formula; space group; system; functional; remark; result
La2Pd2Ge; -; (100) surface slab, ~11 Å thick, indexed on the ordered crystal's axes, outermost La replaced by Y; rev-vdW-DF2; -; electronic density of states near the Fermi level (within about 0.2 eV) 0.582 states/eV per atom
CeHg; No. 221; (110) surface, 8.0 Å thick film; DFT-PBEsol; -; "electronic density of states near the Fermi level (within about 0.2 eV) 4.997 states/eV per atom; spin polarization near E_F 78.90 %; maximum local spin moment 1.057 μB"
KGa; No. 62; (001) surface, 12.7 Å thick film; mTASK; doubtful; electronic density of states near the Fermi level (within about 0.2 eV) 0.331 states/eV per atom
LaFe2Si; No. 166; (11-20) surface, 6.1 Å thick film; optPBE-vdW; -; "electronic density of states near the Fermi level (within about 0.2 eV) 1.071 states/eV per atom; spin polarization near E_F -7.64 %; maximum local spin moment 2.056 μB"
Sr2PdCuAs4; Amm2; -; DFT-r2SCAN; doubtful; electronic density of states near the Fermi level (within about 0.2 eV) 0.373 states/eV per atom
Ti2CoPd; P4/mmm; (110) surface, 4.0 Å film; r²SCAN+rVV10; doubtful; "electronic density of states near the Fermi level (within about 0.2 eV) 0.813 states/eV per atom; spin polarization near E_F 15.44 %; maximum local spin moment 1.066 μB"
Sc3Cu2Al; P4/mmm; (101) surface, 9.2 Å film; DFT-r2SCAN; -; electronic density of states near the Fermi level (within about 0.2 eV) 1.021 states/eV per atom
PtCu6; No. 166; -; DFT-PBEsol; -; "electronic density of states near the Fermi level (within about 0.2 eV) 0.308 states/eV per atom; second-order elastic constant C11 290.7 GPa; second-order elastic constant C12 142.2 GPa; second-order elastic constant C13 111.0 GPa; second-order elastic constant C33 325.6 GPa; second-order elastic constant C44 35.14 GPa"
Y3GaSi3; No. 44; (100) surface, 9.7 Å thick film; DFT-PBEsol; -; electronic density of states near the Fermi level (within about 0.2 eV) 0.664 states/eV per atom
CoPtNiSi3; R3m; (11-20) surface, 7.4 Å film; DFT-HSE06; doubtful: the cells may differ in a second way, such as a distortion that only some of them made, so their differences needn't come from the stated change; electronic density of states near the Fermi level (within about 0.2 eV) 0.337 states/eV per atom
Pt5Ni; Cmmm; -; rMS-RPBEl; -; "electronic density of states near the Fermi level (within about 0.2 eV) 1.321 states/eV per atom; spin polarization near E_F -29.49 %; maximum local spin moment 1.032 μB"
Co2PtNiAl2; P4mm; (110) surface, 7.9 Å film; DFT-r2SCAN; -; "electronic density of states near the Fermi level (within about 0.2 eV) 0.682 states/eV per atom; spin polarization near E_F -27.99 %; maximum local spin moment 1.831 μB"